First-principles data

Within r2SCAN, AlCuSeTe [Cc, No. 9] (T/K = 600) is found to have a lattice contribution to the thermal conductivity of 3.0 W/m·K, an isotope-pure lattice thermal conductivity (LTC) of 3.0 W/m·K, a phonon thermal conductivity κph in grains of size 100 nm of 1.7 W/m·K, a lattice component of thermal diffusivity of 1.8 mm²/s, an isochoric volumetric heat capacity of 1.67 MJ/(m³ K) and a heat-capacity-weighted anharmonic linewidth-to-frequency ratio in percent of 4.2.

Within r²SCAN+U, CrIn2O6Sc [R3, No. 146] (T/K = 600) is found to have a lattice contribution to the thermal conductivity of 5.5 W/m·K, an isotope-pure lattice thermal conductivity (LTC) of 5.5 W/m·K, a phonon thermal conductivity κph in grains of size 100 nm of 3.7 W/m·K, a lattice component of thermal diffusivity of 1.7 mm²/s, an isochoric volumetric heat capacity of 3.31 MJ/(m³ K) and a heat-capacity-weighted anharmonic linewidth-to-frequency ratio in percent of 3.4.

Within r2SCAN, As3CsO8 [C2/c, No. 15] (T/K = 300) is found to have a lattice thermal conductivity along the a axis of 2.6 W/m·K, a lattice thermal conductivity κl in the b direction of 2.3 W/m·K and a LTC along the c-axis of 3.5 W/m·K.

BaGeO6Te [P-6c2, No. 188] (T/K = 600) was studied in r2SCAN, where its lattice thermal conductivity along the a axis equals 5.7 W/m·K, its lattice thermal conductivity κl in the b direction equals 5.7 W/m·K and its LTC along the c-axis equals 2.9 W/m·K.

BaSbAsO6 [P312] (at 300 K) was studied in r2SCAN, where its lattice contribution to the thermal conductivity equals 8.1 W/m·K, its isotope-pure lattice thermal conductivity (LTC) equals 8.2 W/m·K, its phonon thermal conductivity κph in grains of size 100 nm equals 5.7 W/m·K, its lattice component of thermal diffusivity equals 3.9 mm²/s, its isochoric volumetric heat capacity equals 2.06 MJ/(m³ K) and its heat-capacity-weighted anharmonic linewidth-to-frequency ratio in percent equals 1.0.

Within r²SCAN+rVV10, KBiS2 [R-3m] (at 300 K) is found to have a lattice contribution to the thermal conductivity of 2.1 W/m·K, an isotope-pure lattice thermal conductivity (LTC) of 2.1 W/m·K, a phonon thermal conductivity κph in grains of size 100 nm of 1.7 W/m·K, a lattice component of thermal diffusivity of 1.4 mm²/s, an isochoric volumetric heat capacity of 1.47 MJ/(m³ K) and a heat-capacity-weighted anharmonic linewidth-to-frequency ratio in percent of 5.8.

Within r2SCAN, Ca3(BO3)As [P63/mmc] (at 600 K) is found to have a lattice thermal conductivity along the a axis of 1.7 W/m·K, a lattice thermal conductivity κl in the b direction of 1.7 W/m·K and a LTC along the c-axis of 1.7 W/m·K.

Co2F6Fe [P42/mnm, No. 136] (T/K = 300) was studied in r²SCAN+U, where its lattice contribution to the thermal conductivity equals 8.2 W/m·K, its isotope-pure lattice thermal conductivity (LTC) equals 8.3 W/m·K, its phonon thermal conductivity κph in grains of size 100 nm equals 6.4 W/m·K, its lattice component of thermal diffusivity equals 2.7 mm²/s, its isochoric volumetric heat capacity equals 3.00 MJ/(m³ K) and its heat-capacity-weighted anharmonic linewidth-to-frequency ratio in percent equals 2.6.

Within r²SCAN+U, F6MgMnV [P42nm, No. 102] (T/K = 300) is found to have a lattice thermal conductivity along the a axis of 7.3 W/m·K, a lattice thermal conductivity κl in the b direction of 7.3 W/m·K and a LTC along the c-axis of 8.9 W/m·K.

Within r²SCAN+rVV10, Ge4SeS3 [P-1] (at 600 K) is found to have a lattice thermal conductivity along the a axis of 2.5 W/m·K, a lattice thermal conductivity κl in the b direction of 2.4 W/m·K and a LTC along the c-axis of 1.0 W/m·K.

MgO5Te2 [Pbcn, No. 60] (T/K = 300) was studied in r2SCAN, where its lattice thermal conductivity along the a axis equals 2.9 W/m·K, its lattice thermal conductivity κl in the b direction equals 2.5 W/m·K and its LTC along the c-axis equals 2.4 W/m·K.

Within r²SCAN+U, Co2P2O7 (cobalt pyrophosphate) [P21/c, No. 14] (T/K = 300) is found to have a lattice thermal conductivity along the a axis of 1.7 W/m·K, a lattice thermal conductivity κl in the b direction of 1.9 W/m·K and a LTC along the c-axis of 1.4 W/m·K.

Within r2SCAN, S5SnTb2 [Pbam, No. 55] (T/K = 600) is found to have a lattice contribution to the thermal conductivity of 1.9 W/m·K, an isotope-pure lattice thermal conductivity (LTC) of 1.9 W/m·K, a phonon thermal conductivity κph in grains of size 100 nm of 1.5 W/m·K, a lattice component of thermal diffusivity of 0.96 mm²/s, an isochoric volumetric heat capacity of 1.93 MJ/(m³ K) and a heat-capacity-weighted anharmonic linewidth-to-frequency ratio in percent of 4.0.

Within r2SCAN, BaDy2O5Pd [P4/mbm, No. 127] (T/K = 300) is found to have a lattice thermal conductivity along the a axis of 2.9 W/m·K, a lattice thermal conductivity κl in the b direction of 2.9 W/m·K and a LTC along the c-axis of 3.9 W/m·K.

Within r2SCAN, FeLa3MnS7 [P63, No. 173] (T/K = 300) is found to have a lattice contribution to the thermal conductivity of 1.7 W/m·K, an isotope-pure lattice thermal conductivity (LTC) of 1.7 W/m·K, a phonon thermal conductivity κph in grains of size 100 nm of 1.2 W/m·K, a lattice component of thermal diffusivity of 0.99 mm²/s, an isochoric volumetric heat capacity of 1.68 MJ/(m³ K) and a heat-capacity-weighted anharmonic linewidth-to-frequency ratio in percent of 2.7.

Within r2SCAN, Cd2MgS3 [Cmc21, No. 36] (T/K = 300) is found to have a lattice contribution to the thermal conductivity of 6.7 W/m·K, an isotope-pure lattice thermal conductivity (LTC) of 6.9 W/m·K, a phonon thermal conductivity κph in grains of size 100 nm of 2.8 W/m·K, a lattice component of thermal diffusivity of 4.3 mm²/s, an isochoric volumetric heat capacity of 1.55 MJ/(m³ K) and a heat-capacity-weighted anharmonic linewidth-to-frequency ratio in percent of 1.4.